Simulation summary

## Y2SbSe in P4/mmm
LDA results
softest optical mode frequency at q = 0 (negative if unstable): 67.70 1/cm

## aluminum niobate in F-43m
r²SCAN results
softest optical mode frequency at q = 0 (negative if unstable): 42.87 1/cm

## Sr2CuAl in R3m, same cell size and shape as Sr2PtAl
PET-OMat-S (machine-learned potential) results
softest optical mode frequency at q = 0 (negative if unstable): 61.33 1/cm

## NbNi2In in Fm-3m
SOGGA results
softest optical mode frequency at q = 0 (negative if unstable): 135.3 1/cm